Calculated properties

Q: What does HSE06 (relaxed in HSE06) give for nitrogen incorporated in place of oxygen in an amorphous Ga-Zn-O network (Ga-to-Zn ratio of 1 to 1) (at an O site with original bond lengths of 1.83 and 1.88 Å (Ga–O) and 1.99 Å (Zn–O), E$_F$ at the CBM, relative to ½N$_2$ and ½O$_2$) (remark: a learned potential made the glass; not checked against measurements, and a related check on crystals missed; one site in one model)?
A: The formation energy (charge +1) is 5.73 eV, the formation energy (charge 0) is 4.32 eV and the formation energy (charge -1) is 3.13 eV.